Simulation summary

Calculations on an S atom (bonded to 2 C) of intact adsorbed thiophene on bare Si(100) in the p(2×2) buckled-dimer reconstruction (coverage 0.85 per nm²) with r²SCAN ΔSCF on r²SCAN+rVV10 geometries (remark: not checked against measurements) yield a core-level S 2p3/2 binding-energy shift (relative to S bonded to 2 C in gaseous thiophene) of -2.43 eV, an initial-state part of the S 2p3/2 shift (relative to S bonded to 2 C in gaseous thiophene) of -0.11 eV and a final-state (screening) part of the S 2p3/2 shift (relative to S bonded to 2 C in gaseous thiophene) of -2.32 eV.

With r²SCAN ΔSCF on r²SCAN+rVV10 geometries, we obtain for an S atom (in CH3O3S; bonded to 3 O and C) of the adsorbed product of the step OH* + MeSO3H → O3SMe* + H2O on α-cristobalite SiO2(101) surface with 4.9 single silanol groups per nm² (coverage 0.61 per nm²) (remark: not checked against measurements; the product may have lower forms) a ΔEB(S 2p3/2) relative to gas-phase MeSO3H (S bound to 3 O and C) of -0.03 eV, an initial-state part of the S 2p3/2 shift (relative to S bonded to 3 O and C in gaseous MeSO3H) of 0.86 eV and a final-state (screening) part of the S 2p3/2 shift (relative to S bonded to 3 O and C in gaseous MeSO3H) of -0.89 eV.

Calculations on an S atom (bonded to H and C, and to 2 W of the surface) of intact adsorbed PhSH on bare W(110) slab (coverage 0.88 per nm²) with r²SCAN ΔSCF on r²SCAN+rVV10 geometries (remark: not checked against measurements; at best metastable, as a reacted form is lower) yield a core-level S 2p3/2 binding-energy shift (relative to S bonded to H and C in gaseous PhSH, after adding the adsorbate-free surface's work function) of -0.28 eV, an initial-state part of the S 2p3/2 shift (relative to S bonded to H and C in gaseous PhSH, after adding the adsorbate-free surface's work function) of 2.80 eV and a final-state (screening) part of the S 2p3/2 shift (relative to S bonded to H and C in gaseous PhSH, after adding the adsorbate-free surface's work function) of -3.08 eV.

Calculations on an S atom (bonded to 3 Rh of the surface) of reacted H2S (split into S (on Rh) and 2 × H (on Rh)) on bare Rh(111) slab (coverage 1.01 per nm²) with RPBE ΔSCF on r²SCAN+rVV10 geometries (remark: not checked against measurements; other products may be lower) yield a sulfur 2p3/2 core-electron binding energy shift (ΔCEBE) from S bonded to 2 H in gaseous H2S, after addition of the work function of the surface without adsorbate of -3.49 eV.

Calculations on an S atom (bonded to 3 Ru of the surface) of reacted COS (split into CO (on Ru) and S (on Ru)) on bare Ru(0001) slab (coverage 0.99 per nm²) with r²SCAN ΔSCF on r²SCAN+rVV10 geometries (remark: not checked against measurements; other products may be lower) yield a S 2p3/2 CLS vs. C-bonded S in gas-phase COS (WF of the adsorbate-free surface added) of -4.15 eV, an initial-state contribution to the S 2p3/2 core-level shift relative to S bonded to C in gas-phase COS, with the work function of the adsorbate-free surface added of 0.19 eV and an electronic relaxation part of the work-function-corrected sulfur 2p3/2 XPS shift vs. S attached to C in COS vapour (Φ of the adsorbate-free surface added) of -4.34 eV.

Calculations on an S atom (in C2H5S; bonded to C, and to Hf of the surface; accepting an H bond from O) of reacted EtSH (split into C2H5S (on Hf) and H (on O)) on bare monoclinic HfO2(-111) (coverage 0.76 per nm²) with r²SCAN ΔSCF on r²SCAN+rVV10 geometries (remark: not checked against measurements; other products may be lower) yield a S 2p3/2 BE shift from S bonded to H and C in ethyl mercaptan vapor of -2.70 eV, an initial-state part of the S 2p3/2 shift (relative to S bonded to H and C in gaseous EtSH) of -0.49 eV and a final-state (screening) part of the S 2p3/2 shift (relative to S bonded to H and C in gaseous EtSH) of -2.21 eV.